Q: What does r2SCAN+rVV10//rev-vdW-DF2 give for H elimination from cyclo[CH(SiH)CHCHCHCH]* to give cyclo[CH(Si)CHCHCHCH]* + H* on the Si-terminated (011) face of IrSi (b < a < c) (remark: not checked against measurements)?
A: The reaction energy relative to isolated adsorbed species, without coadsorbate interactions is 0.23 eV.

Q: What does r2SCAN+rVV10//rev-vdW-DF2 give for RhHF5(a) → RhF5(a) + H(a) on the Rh(111) facet (remark: this method puts whole depositions too far uphill; the slab's lower magnetic state isn't used)?
A: The reaction energy relative to isolated adsorbed species, without coadsorbate interactions is -0.87 eV.

Task: estimate the r2SCAN+rVV10//rev-vdW-DF2 result for NH* + O* → OH* + N* on Cu(111) (remark: not checked against measurements).
Answer: reaction energy relative to isolated adsorbed species, without coadsorbate interactions 0.68 eV

Task: estimate the optB88-vdW//rev-vdW-DF2 result for the reaction RuO(CH2CHCHCH2)* → Ru(CH2CHCHCH2)* + O* on Ru(10-15) (remark: this method puts whole depositions too far uphill; a bond is so stretched that an adsorbate may be little more than its pieces).
Answer: reaction energy relative to isolated adsorbed species, without coadsorbate interactions -0.49 eV

Task: estimate the r2SCAN+rVV10 result for the reaction Ru(EtCp)* + H2 → RuH(EtCp)* + H* (with that H on an atom that held the fragment) on amorphous Si3N4 with 4.3 NH2 and 4.3 NH per nm², carrying the product of N-H* + Ru(EtCp)(dmpd) → N-Ru(EtCp)* + Hdmpd (1.16 nm² cell) (remark: not checked against measurements; its edge-sharing tetrahedra may be unusually reactive; one patch of a glass that a learned potential made; the precursor's own reaction is doubtful; the reference surface relaxed to a lower form; the slab has a lower form).
Answer: ΔE, separated reactants → adsorbed products -0.35 eV

Q: What does RPBE//rev-vdW-DF2 give for Mo(acac)2 + H → Mo(acac) + H(acac) (all species adsorbed on Mo(321)) (Hacac: acetylacetone (enol), acac: acetylacetonate) (remark: this method puts whole depositions too far uphill)?
A: The reaction energy relative to isolated adsorbed species, without coadsorbate interactions is -0.12 eV.

Task: estimate the rev-vdW-DF2 result for AlH(CH3)2Cl* → AlH(CH3)Cl* + CH3* on the Al-terminated γ-TiAl (110) surface (remark: this method puts whole depositions too far uphill; a bond is so stretched that an adsorbate may be little more than its pieces).
Answer: reaction energy relative to isolated adsorbed species, without coadsorbate interactions 0.03 eV

Task: estimate the r2SCAN+rVV10 result for the reaction HfCl4 → HfCl3* + Cl* at a full inhibitor layer of hexanethiol (bound by HexSH + OH* → C6H13S* + H2O; 4.2 per nm²), less one molecule per cell, on OH-terminated amorphous HfO2 (6.7 OH nm⁻²) (1.19 nm² cell) (remark: not checked against measurements; one patch of a glass that a learned potential made).
Answer: ΔE, separated reactants → adsorbed products -1.23 eV

Q: What does optB88-vdW//r2SCAN+rVV10 give for the reaction OH* + EtOH → OEt* + H2O (EtOH = ethanol) on O-terminated TiN(111) with 1 ML O on the sites of the next N layer and H on 1/3 of the O atoms (0.93 nm² cell) (remark: not checked against measurements)?
A: The ΔE, separated reactants → adsorbed products is -1.01 eV, the ΔE_rxn (separated reactants → separated products) is -0.37 eV and the desorption energy of the gaseous by-product is 0.63 eV.

Task: estimate the rev-vdW-DF2//r2SCAN+rVV10 result for the reaction N-AlMe(OiPr)* + N → N-Al(OiPr)(CH2)* + NH (hydrogen abstraction by a radical; following N-H* + AlMe2(OiPr) → N-AlMe(OiPr)* + CH4; the grafted Al is bonded to one N and one NH2 of the surface) on AlN(10-10) surface with one NH2 bonded to each topmost Al atom and one H to each topmost N atom (0.93 nm² cell) (remark: not checked against measurements).
Answer: ΔE_rxn (separated reactants → separated products) 0.67 eV, E(adsorbed products before desorption) − E(separated reactants) 0.46 eV and desorption energy of the gas-phase product 0.21 eV

Q: What does optB88-vdW//rev-vdW-DF2 give for the reaction RuCl(CO)3* → Ru(CO)3* + Cl* on Ru/Si-terminated CsCl-type RuSi(110) (remark: this method puts whole depositions too far uphill)?
A: The reaction energy relative to isolated adsorbed species, without coadsorbate interactions is 0.10 eV.

Q: What does r2SCAN+rVV10//rev-vdW-DF2 give for the formation of Ta(NH2)(HF)* from Ta(NH3)F* on the N-terminated (10-11) facet of ε-phase TaN (remark: this method puts whole depositions too far uphill)?
A: The reaction energy relative to isolated adsorbed species, without coadsorbate interactions is 1.57 eV.